Calculated properties

Si4O5N2 in the amorphous state, one Ne atom, at one cell's lowest site, centred 3.2 Å from the nearest atom of the undisturbed glass, closest contact Ne to O 3.20 Å / r²SCAN+rVV10 (remark: not checked against measurements; a learned potential made the glass) / ΔE_sol (free gas → dissolved state, negative if exothermic) -0.17 eV / ZPE term in the dissolution energy 0.01 eV
α-cristobalite SiO2(101) with 4.9 single silanols per nm², etch step (*O)3Sn(OH) + HCl(g) → (*O)3SnCl + H2O(g) (HCl replacing OH; Sn in place of the reacting Si atom), 1.63 nm² cell / r²SCAN+rVV10 (remark: the saddle covers only a later part of the step) / out-of-plane dipole change per cell at the transition state (relative to the surface before reaction, positive outwards) 0.13 e Å
substrate-free ZrO2 film with a thickness of 5 cation layers, cut parallel to the (111) plane of the polar Pca21 crystal, polar axis c, with 1 HF taken up on each face per 46 Å² cell / one-shot HSE06 on r²SCAN+rVV10 orbitals and geometries (remark: not checked against measurements; it may have no barrier to the lower form; sensitive to the arrangement of H; only metastable) / change in ionization potential relative to the bare film (from the bulk VBM, averaged over both surfaces) 0.38 eV
LiPt in P-6m2 / PBEsol + Boltzmann transport (remark: the same calculation in r2SCAN missed its lab check) / electrical resistivity due to phonon scattering at 373 K, current along a 4.43 μΩ-cm / phonon-limited electrical resistivity along c at 373 K 14.3 μΩ-cm / ρph,avg at 373 K (average over directions) 5.76 μΩ-cm
H absorbed interstitially just under the (111) surface of Rh, 1.8 H atoms/nm², most stable site 2.15 to 4.3 Å deep / rev-vdW-DF2 (remark: this method missed its lab check on pure metals) / dissociative absorption energy of gaseous H2 per H atom (negative for exothermic uptake) 0.35 eV / ΔE vs. H(ads) 0.88 eV
unsupported (001) thin film of brookite-phase TiO2 with 6 cation layers, indexed on a 9.2 × 5.4 × 5.1 Å cell, with 2 HF taken up on each face per 50 Å² cell / PBEsol on r²SCAN+rVV10 geometries (remark: not checked against measurements) / surface formation energy (mean of both faces, relative to the crystal and free HF at 0 K) 0.0 J/m2 / integral adsorption energy per HF, starting from the uncovered film (negative for exothermic uptake) -1.583 eV
SiMeCl3 adsorbed on bare Ru(0001), coverage 0.99 per nm², intact / r²SCAN+rVV10 (remark: at best metastable, as a reacted form is lower in r2SCAN+rVV10) / shortest Cl_ads–Ru_surf bond distance 2.62 Å / largest adsorption-induced change in Si-Cl bond length 0.032 Å / largest adsorption-induced change in Si-C bond length -0.010 Å / largest adsorption-induced change in C-H bond length 0.007 Å
Al(N(CH3)2)2I on Al-terminated Al3Ta(110) / r²SCAN+rVV10//rev-vdW-DF2 (remark: the same calculation in rev-vdW-DF2 missed its lab check) / energy of adsorption (negative = exothermic) -3.41 eV / formation energy relative to Al(s), CH4(g), NH3(g), HI(g) and H2(g) -0.66 eV
electron-induced dipolar dissociation of gaseous GeOI into O⁻ and GeI⁺ / r²SCAN-D4//ωB97X-D3(BJ) (remark: not checked against measurements) / thermochemical onset at 0 K 10.19 eV
aqueous conversion of [Sn(C6H6O7)(OH)2(H2O)2] (distorted octahedral, singlet, ligand bound by 1 alcohol O and 1 carboxyl O, protonated at carboxyl O ×2) to [Sn(C6H6O7)(OH)2(H2O)] (octahedral, singlet, ligand bound by 1 alcohol O and 2 carboxyl O, protonated at carboxyl O ×2), balanced by liquid water; ligand, in any protonation state: citrate / LC-ωPBE-D3(BJ)/SMD//B3LYP-D4 with no outer waters (remark: not checked against measurements) / standard Gibbs energy change at 25 °C 7.0 kJ/mol
the second transition state in the aqueous cleavage of the Si-O bond of SiF2-O in the ring SiF2O(SiH2O)4 (a cluster model of SiO2) by H3PO4, 3 further explicit waters, etchant at 1 mol/L, associative path; at this point: H transfer / ωB97M-V/SMD//B3LYP-D4 / Si(central)–O(leaving) Wiberg index 0.46 / central Si atomic charge (IAO) 1.97 e / leaving O atom charge (IAO) -0.91 e
diamond cubic Si in Fd-3m, Tl on Si's site, charge 0, spin 1/2, about C3v symmetry / HSE06 (remark: probably depends on the cell's size) / integrated spin density summed over all Si sites 0.90 electrons / integrated spin density summed over all Tl sites 0.10 electrons
O_i at the (101) twin boundary in NiSi (MnP structure), 0.99 solute atoms per nm² / r²SCAN + Landauer transport (remark: this method missed its lab check on pure metals' clean boundaries; a lower structure may exist; may not be converged) / segregation-induced change in GB specific resistance 0.34 fΩ m² / specific resistance 2.02 fΩ m² / average reflection probability R 55.7 % / areal Landauer conductance 0.2762 ×10¹⁵ S/m²
bcc V / r²SCAN + Boltzmann transport (remark: the phonons aren't converged; the mean free path is too short for Boltzmann transport to be reliable) / electron-phonon resistivity ρe-ph at T = 295 K 29.5 μΩ-cm / electron-phonon resistivity ρe-ph at T = 373 K 37.6 μΩ-cm / electron-phonon resistivity ρe-ph at T = 673 K 65.8 μΩ-cm
one rhenium atom on free-standing monolayer 1H-MoS2 with a vacancy of one molybdenum and all its six sulfur neighbours / RPBE on r²SCAN+rVV10 geometries (remark: the same calculation in r2SCAN+rVV10 missed its lab check; includes a lasting relaxation of the sheet; the empty opening is metastable; a second code binds it more weakly; a lower state that displaces an atom of the sheet isn't counted) / E_ads at the most favorable site, referenced to the isolated atom, positive for binding 7.28 eV
cubic SrPtGe in P213, r2SCAN structure / HSE06 / ρλ at constant λ 41.8 ×10⁻¹⁶ Ω m²
zinc-blende GaAs in F-43m, O on As's site, charge 0, spin 1/2, about C3v symmetry, nucleus: Ga with 3 As at 2.46 Å, with the most spin / PBEsol on HSE06 geometries (remark: this charge is never the stable one) / ∫(ρ↑ − ρ↓) dV over the atom's Voronoi cell 0.290 electrons
gaseous TiOI⁻, triplet, anion of: iodooxotitanium / ωB97X-D3(BJ) / E_ZPE 0.082 eV
Sc-doped wurtzite GaN with Sc on 8.33% of cation sites, (0001) film at +2% biaxial strain, one quasi-random Ga44Sc4N48 cell / LDA (remark: not checked against measurements) / electromechanical coupling factor kt² 5.4 %
elementary step AlClI3* → AlClI2* + I* at the Al/Ir-terminated (110) surface of IrAl / r²SCAN+rVV10//rev-vdW-DF2 (remark: the same calculation in rev-vdW-DF2 missed its lab check; a bond is so stretched that an adsorbate may be little more than its pieces; the saddle has no imaginary mode on a rigid slab; further bonds break past the saddle) / intrinsic activation energy of the surface step, from the adsorbed reactant 0.04 eV
amorphous InGaZnO_x (In/Ga/Zn molar ratio 10/1/1), O atom (bonded to 3 In; to 3 In and 1 Zn without the defect; 3.06 Å from the defect) at interstitial H (charge +1; as a hydroxyl; nearest metals In at 2.6 Å, In at 2.6 Å, In at 3.0 Å, In at 3.1 Å and In at 3.2 Å) / r2SCAN (remark: such values missed their lab check; a learned potential made the glass; includes a lasting rearrangement of the glass) / NQCC C_Q for ¹⁷O 2.85 MHz / asymmetry ηQ of the quadrupole coupling tensor 0.30
gas-phase dissociative electron attachment e⁻ + Si(CH2Ph)F3 → SiF3 + CH2Ph⁻ / B2GP-PLYP-D3(BJ)//ωB97X-D3(BJ) (remark: not checked against measurements) / thermochemical onset at 0 K 2.86 eV
dissociation of adsorbed HF into adsorbed F and H on Al-terminated Al3Ti(110) / r²SCAN+rVV10//rev-vdW-DF2 (remark: the same calculation in rev-vdW-DF2 missed its lab check) / intrinsic activation energy of the surface step, from the adsorbed reactant 0.13 eV / apparent activation energy relative to the gas-phase reactant -0.14 eV
non-crystalline In-Ga oxide of metal composition In:Ga = 1:2, nearest metal to an H on metal at interstitial H (charge -1) / LAK on r²SCAN geometries (remark: such values missed their lab check; a learned potential made the glass; some sites include a lasting rearrangement of the glass; most sites probably have a lower form) / mean abs(C_Q) of ⁷¹Ga for 4 sites with Ga as that atom 20.3 MHz / smallest magnitude of the ⁷¹Ga quadrupole coupling constant C_Q over 4 sites where the metal is Ga 10.1 MHz / highest gallium-71 quadrupolar coupling magnitude C_Q across 4 sites where the atom is gallium 29.6 MHz / 1σ spread of the ⁷¹Ga NQCC (C_Q, absolute value) across 4 Ga-occupied sites 8.7 MHz